crystal & symmetry & system & method & remark & result \\
\hline
HfWC & P31m & neutral W_i, 27 atoms/cell & HISS & - & density of states N(E) averaged over approximately EF ± 0.4 eV 0.321 states/eV per atom \\
Ag3BiSe4 & I-42m & - & HSE12s & - & density of states N(E) averaged over approximately EF ± 0.4 eV 0.155 states/eV per atom \\
ScCu9Al2 & C2/m & neutral V_Al, 36 atoms/cell & r²SCAN+D3(BJ)-ATM & - & density of states N(E) averaged over approximately EF ± 0.4 eV 0.437 states/eV per atom \\
Ta5Te2 & - & Sb substituting for Ta (next to 13 Ta and 1 Te) in a sheet, 1 in 20 & hybrid DFT (HSE06) & - & density of states N(E) averaged over approximately EF ± 0.4 eV 0.444 states/eV per atom \\
RuNi3Al4 & Cmmm & Co substituting for Ru, 1 in 4 & DFT (PBEsol) & - & density of states N(E) averaged over approximately EF ± 0.4 eV 0.490 states/eV per atom \\
Ca2Ni4PAs3 & C222 & Sb substituting for As (4-fold site), 1 in 9 & DFT (PBEsol) & - & density of states N(E) averaged over approximately EF ± 0.4 eV 0.571 states/eV per atom \\
La2FePdO6 & R-3 & neutral Fe_La, 30 atoms/cell & r²SCAN+rVV10 & not the ground state & density of states N(E) averaged over approximately EF ± 0.4 eV 0.131 states/eV per atom; degree of spin polarisation around EF -91.21 %; total spin magnetic moment of the cell 17 μ_B; maximum atom-resolved spin moment 3.931 μ_B \\
Nb5Pt4Cu & P4/mmm & neutral Nb_Pt (site 1 of 2), 40 atoms/cell & DFT (r2SCAN) & - & density of states N(E) averaged over approximately EF ± 0.4 eV 0.749 states/eV per atom \\
ScIrO4 & P21/c & Pd substituting for Ir, 1 in 8 & hybrid DFT (HSE06) & - & density of states N(E) averaged over approximately EF ± 0.4 eV 0.261 states/eV per atom \\
LaYAgZn & P4mm & - & DFT (r2SCAN) & - & density of states N(E) averaged over approximately EF ± 0.4 eV 0.858 states/eV per atom \\
CoSn8 & P31m & neutral Sn_i, 27 atoms/cell & DFT (LDA) & - & density of states N(E) averaged over approximately EF ± 0.4 eV 0.460 states/eV per atom \\
Ru2PtGa3 & P4/mmm & - & rev-vdW-DF2 & - & density of states N(E) averaged over approximately EF ± 0.4 eV 0.501 states/eV per atom \\
Ba3LaSn2O9 & P-3m1 & neutral V_Ba (site 1 of 2), 30 atoms/cell & optB88-vdW & - & density of states N(E) averaged over approximately EF ± 0.4 eV 0.812 states/eV per atom \\
Ti3Ta4VC4 & P3m1 & Hf_Ti (site 1 of 3), on 1 of 12 sublattice sites & DFT (PBEsol) & - & density of states N(E) averaged over approximately EF ± 0.4 eV 0.654 states/eV per atom \\
LaNiGa3 & I4mm & - & TM & - & density of states N(E) averaged over approximately EF ± 0.4 eV 0.501 states/eV per atom \\
FeNiGe & P-62m & - & AM05 & - & density of states N(E) averaged over approximately EF ± 0.4 eV 0.916 states/eV per atom; degree of spin polarisation around EF -66.99 %; maximum atom-resolved spin moment 2.236 μ_B \\
PdSnF6 & P-31c & In_Pd, on 1 of 6 sublattice sites & r²SCAN+rVV10 & - & density of states N(E) averaged over approximately EF ± 0.4 eV 0.512 states/eV per atom \\
YbNi2Si2 & I4/mmm & Co_Ni, on 1 of 10 sublattice sites & HSE12 & doubtful & density of states N(E) averaged over approximately EF ± 0.4 eV 0.431 states/eV per atom \\
IrAl5 & I4/mcm & - & hybrid DFT (HSE06) & - & density of states N(E) averaged over approximately EF ± 0.4 eV 0.227 states/eV per atom \\
Cr3Ni5 & Cmmm & - & DFT (r2SCAN) & doubtful & density of states N(E) averaged over approximately EF ± 0.4 eV 1.052 states/eV per atom; degree of spin polarisation around EF 20.10 %; maximum atom-resolved spin moment 2.667 μ_B \\
Co2FeSi & Fm-3m & Ge substituting for Si, 1 in 8 & hybrid DFT (HSE06) & - & density of states N(E) averaged over approximately EF ± 0.4 eV 0.113 states/eV per atom; degree of spin polarisation around EF 99.81 %; total spin magnetic moment of the cell 48 μ_B; maximum atom-resolved spin moment 3.314 μ_B \\
Co5GaC2 & Immm & - & DFT (PBEsol) & not the ground state & density of states N(E) averaged over approximately EF ± 0.4 eV 0.875 states/eV per atom; degree of spin polarisation around EF -11.07 %; arithmetic mean of the Voigt and Reuss shear moduli 105.2 GPa; aggregate Young's modulus Y (VRH) 277.7 GPa; maximum atom-resolved spin moment 0.702 μ_B; Poisson's ratio (Hill) 0.320 \\
TiCu3S4 & P-43m & - & GAM & - & density of states N(E) averaged over approximately EF ± 0.4 eV 0.716 states/eV per atom \\
Hf2Zr2Ti3N7 & R3m & O_N (site 2 of 7), with 14.3% oxygen & rev-vdW-DF2 & - & density of states N(E) averaged over approximately EF ± 0.4 eV 0.397 states/eV per atom \\
ordered Sr0.25Ca0.75Ag & P4/mmm & - & DFT (r2SCAN) & - & density of states N(E) averaged over approximately EF ± 0.4 eV 0.654 states/eV per atom \\
La8P4SeS2 & C2/m & - & hybrid DFT (HSE06) & - & density of states N(E) averaged over approximately EF ± 0.4 eV 0.424 states/eV per atom; mixing energy relative to La8P4S3 and La8P4Se3 in the C2/m structure -0.684 meV per atom \\
Nb4VC2N3 & P3m1 & Co_V, on 1 of 4 sublattice sites & hybrid DFT (HSE06) & - & density of states N(E) averaged over approximately EF ± 0.4 eV 0.243 states/eV per atom; degree of spin polarisation around EF -3.93 %; maximum atom-resolved spin moment 2.125 μ_B \\
NbB2 & P-3m1 & - & hybrid DFT (HSE06) & - & density of states N(E) averaged over approximately EF ± 0.4 eV 0.289 states/eV per atom \\
Co3Si & P63/mmc & Sn_Co, on 1 of 18 sublattice sites & hybrid DFT (HSE06) & - & density of states N(E) averaged over approximately EF ± 0.4 eV 0.419 states/eV per atom \\
ordered Hf0.5Ti0.5NbO4 & Imm2 & - & hybrid DFT (HSE06) & - & density of states N(E) averaged over approximately EF ± 0.4 eV 0.383 states/eV per atom \\
HfMoSb & I4/mmm & Re_Mo, with 25% rhenium & AM05+SOC & - & density of states N(E) averaged over approximately EF ± 0.4 eV 0.458 states/eV per atom \\
Y6ZnTe2 & P-62m & neutral Zn-on-Te antisite, 27-atom cell & hybrid DFT (HSE06) & - & density of states N(E) averaged over approximately EF ± 0.4 eV 0.951 states/eV per atom \\